| crystal | space group | case | functional | remark | defect formation energy [eV] |
|---|---|---|---|---|---|
| ordered Sc0.5In0.5N | P2/m, No. 10 | neutral nitrogen vacancy (site 4 of 4), 24-atom cell, chemical potentials of the pure elements | GGA-PBE | doubtful: it includes the strain energy of another functional's geometry | 1.63 |
| PbSiC2 | R3m, No. 160 | neutral antisite lead on the silicon sublattice, biaxial ε∥ = -1%, (0001) plane in the ordered lattice's basis, cell size 28 atoms, μi at pure-element values | PET-OMAD-S (machine-learned potential) | - | 2.50 |
| ZnSiO3 | R32 | neutral Si-on-Zn antisite, 40-atom cell, from the pure elements | PBE+D3(BJ) | doubtful: it includes the strain energy of another functional's geometry | 1.73 |
| Nb3CN2 | R32, No. 155 | neutral niobium vacancy, 24-atom cell, chemical potentials of the pure elements | PET-OMat-S (machine-learned potential) | - | 4.46 |
| WMoSe2Te2 | P3m1 | neutral Mo-on-Te antisite (next to 3 Mo), 24-atom cell, from the pure elements | GGA-PBE | doubtful: it includes the strain energy of another functional's geometry | 3.85 |
| Pb5Se3Te2 | C2/m | neutral Pb-on-Te antisite, 30-atom cell, from the pure elements | PET-OMat-S (machine-learned potential) | - | 2.21 |
| TiNbAl6 | C2/m, No. 12 | neutral hydrogen interstitial, 24-atom cell, chemical potentials of the pure elements | r2SCAN meta-GGA | doubtful: it includes the strain energy of another functional's geometry | 0.39 |
| 3R-copper indium oxide | - | neutral indium interstitial, 28-atom cell, chemical potentials of the pure elements | MACE-MPA-0 (machine-learned potential) | - | 2.05 |
| Zr3SiO8 | P-43m, No. 215 | neutral silicon vacancy, 48-atom cell, chemical potentials of the pure elements | r2SCAN meta-GGA | - | 14.59 |
| ordered W0.5Mo0.5SSe | P3m1, No. 156 | neutral selenium vacancy (site 2 of 4), 36-atom cell, chemical potentials of the pure elements | PET-OMat-S (machine-learned potential) | doubtful: it includes the strain energy of another functional's geometry | 2.54 |
| ordered Ta1.5Nb0.5O5 | Pm, No. 6 | neutral oxygen vacancy (site 3 of 10), 28-atom cell, chemical potentials of the pure elements | r2SCAN meta-GGA | doubtful: it includes the strain energy of another functional's geometry | 6.21 |
| SnSi3CGe3 | R3m, No. 160 | neutral germanium vacancy, 32-atom cell, chemical potentials of the pure elements | SevenNet-0 (machine-learned potential) | - | 0.73 |
| Ge2SeTe | P3m1 | neutral Ge vacancy (site 4 of 6), 36-atom cell, from the pure elements | LAK | doubtful: it includes the strain energy of another functional's geometry | -0.07 |
| AlB5As6 | Pm, No. 6 | neutral arsenic vacancy (site 4 of 6), 24-atom cell, chemical potentials of the pure elements | PET-OMat-S (machine-learned potential) | - | 2.25 |
| B2 MgSc | Pm-3m | neutral Mg vacancy, 32-atom cell, Mg-rich | GGA-PBEsol | - | 1.77 |
| ordered NbWSe2.5Te1.5 | P3m1, No. 156 | neutral selenium vacancy (site 3 of 5), 36-atom cell, chemical potentials of the pure elements | rev-vdW-DF2 | - | 3.49 |